Simulation summary

| compound | functional | shortest bond from adsorbate N to surface Ir [Å] | shortest bond from adsorbate Si to surface Ir [Å] | C-N bond length within the adsorbate [Å] | C-C bond length within the adsorbate [Å] | C-Si bond length within the adsorbate [Å] |
|---|---|---|---|---|---|---|
| SiC(CH₃)(NCH₃)₂/Ir(111) adsorption system | rev-vdW-DF2 | 2.13 | 2.25 | 1.47 | 1.51 | 1.98 |